{"compound": "AlI2/Cu(111)", "method": "r2SCAN+rVV10//rev-vdW-DF2", "remark": "the same calculation in rev-vdW-DF2 missed its lab check", "formation energy E_f with respect to solid aluminum and gaseous HI and H2 [eV]": -3.71}
{"compound": "Cl on O's site in amorphous In-Ga-Zn oxide (In:Ga:Zn = 2:1:1)", "system": "at an O site originally bonded to In at 2.02 Å, In at 2.06 Å, In at 2.12 Å, Fermi level at the conduction band minimum, against ½Cl2 and ½O2", "method": "r2SCAN", "remark": "a learned potential made the glass; not checked against measurements; one site in one model; the ion has left its site, so it's more like an interstitial near a neutral vacancy; in a larger cell the conduction band may take its electrons", "charged-state formation energy (q = -1) [eV]": 2.74}
{"compound": "interstitial O in a non-crystalline In-Ga-Zn mixed oxide (In:Ga:Zn = 2:1:2 by moles of metal)", "system": "at a site where it rests at charge 0 as a peroxide ion, with O bonded to Ga at 2.12 Å, In at 2.23 Å, and O bonded to Ga at 1.94 Å, Zn at 1.97 Å, Fermi level at the conduction band minimum, against ½O2", "method": "HISS", "remark": "a learned potential made the glass; not checked against measurements, and a related check on crystals missed; a single hole may be bound too weakly; one site in one model", "charged-state formation energy (q = -1) [eV]": 0.46}
{"compound": "CHCC/MoSi2(110) (tetragonal phase, Mo/Si-terminated)", "method": "rev-vdW-DF2", "remark": "this method missed its lab check", "formation energy relative to CH4(g) and H2(g) [eV]": 4.33}
{"compound": "SiI2CH3(ads) on Mo3Si(110) with Si termination", "method": "optB88-vdW//rev-vdW-DF2", "remark": "the same calculation in rev-vdW-DF2 missed its lab check", "E_form using CH4, SiH4, HI and H2 gases as references [eV]": -3.26}
{"compound": "acac adsorbed on Al/Ni-terminated NiAl(110)", "system": "acac: acetylacetonate", "method": "r2SCAN+rVV10//rev-vdW-DF2", "remark": "the same calculation in rev-vdW-DF2 missed its lab check", "formation energy relative to CH4(g), H2O(g) and H2(g) [eV]": 4.61}
{"compound": "CH2/Mo(111)", "method": "rev-vdW-DF2", "remark": "this method missed its lab check", "formation energy relative to CH4(g) and H2(g) [eV]": 0.50}
{"compound": "near-interface N vacancy in Si2N2O/Si(001)", "system": "0.4 Å into the Si from interface 2, at a site bonded to 3 Si, Fermi level at the VBM of Si, against N2 molecules", "method": "HSE06", "remark": "one site in one model; not checked against measurements", "ΔHf (q = +3) [eV]": 2.09, "ΔHf (q = +1) [eV]": 1.16, "ΔHf (q = 0) [eV]": 2.59, "ΔHf (q = -1) [eV]": 3.63}
{"compound": "interstitial O in a non-crystalline In-Ga-Zn mixed oxide (In:Ga:Zn = 1:1:4 by moles of metal)", "system": "at a site where it rests at charge 0 as a peroxide ion, with O bonded to Zn at 2.00 Å, In at 2.23 Å, and O bonded to Zn at 1.97 Å, Zn at 1.98 Å, Fermi level at the conduction band minimum, against ½O2", "method": "HSE06", "remark": "a learned potential made the glass; not checked against measurements, and a related check on crystals missed; one site in one model", "charged-state formation energy (q = 0) [eV]": 0.75}
{"compound": "oxygen interstitial (O_i) in low-density amorphous InGaZnO4, density 5.24 g/cc", "system": "where, in charge state 0, a peroxide bond joins an O with 2.15 and 2.43 Å bonds to In and an O with 2.15 and 2.23 Å bonds to In, EF at the conduction band bottom, referenced to half the energy of O2", "method": "HSE06 (relaxed in HSE06)", "remark": "a learned potential made the glass; not checked against measurements, and a related check on crystals missed; one site in one model", "charged-state formation energy (q = 0) [eV]": 0.85}
{"compound": "intact O2 molecule in the interstitial space of amorphous In–Ga–Zn oxide (In/Ga/Zn = 5/1/3)", "system": "site beside a cavity, triplet O2 when q = 0, no metal–O bond at either end, n-type limit with EF at the CBM, vs. O2 gas", "method": "HSE06 (relaxed in HSE06)", "remark": "a learned potential made the glass; not checked against measurements, and a related check on crystals missed; without dispersion; one site in one model", "charged-state formation energy (q = 0) [eV]": 0.82, "charged-state formation energy (q = -1) [eV]": 0.38}
{"compound": "interstitial O2 molecule in a-GaZnO with Ga:Zn = 5:1", "system": "site beside a cavity, triplet O2 when q = 0, no metal–O bond at either end, n-type limit with EF at the CBM, vs. O2 gas", "method": "HSE06", "remark": "a learned potential made the glass; not checked against measurements, and a related check on crystals missed; without dispersion; one site in one model", "charged-state formation energy (q = 0) [eV]": 0.95, "charged-state formation energy (q = -1) [eV]": -0.34, "charged-state formation energy (q = -2) [eV]": -1.19}
{"compound": "Co(CO)2 adsorbed on Co/Si-terminated CoSi2(110)", "method": "r2SCAN+rVV10//rev-vdW-DF2", "remark": "the same calculation in rev-vdW-DF2 missed its lab check; some starts fell apart, so it may be short-lived", "E_form using solid Co and CH4, H2O and H2 gases as references [eV]": 2.98}
{"compound": "CH3CHC(O)CHCCC/Ir(211)", "method": "rev-vdW-DF2", "remark": "this method missed its lab check", "formation energy relative to CH4(g), H2O(g) and H2(g) [eV]": 6.84}
{"compound": "Ru(CH3C(CH2)CHC(CH2)CH2)(EtCp) adsorbed on Ru(10-15)", "method": "r2SCAN+rVV10//rev-vdW-DF2", "remark": "the same calculation in rev-vdW-DF2 missed its lab check", "formation energy E_f with respect to solid ruthenium and gaseous CH4 and H2 [eV]": 10.44}
{"compound": "an interstitial O2 molecule in amorphous In-Ga-Zn oxide (In:Ga:Zn = 1:1:2)", "system": "at a site beside a void where it rests at charge 0 as a triplet O2 molecule, with O bonded to no metal, and O bonded to no metal, Fermi level at the conduction band minimum, against O2 gas", "method": "HSE06 (relaxed in HSE06)", "remark": "a learned potential made the glass; not checked against measurements, and a related check on crystals missed; without dispersion; one site in one model", "charged-state formation energy (q = 0) [eV]": 0.50, "charged-state formation energy (q = -1) [eV]": -0.50, "charged-state formation energy (q = -2) [eV]": -0.72}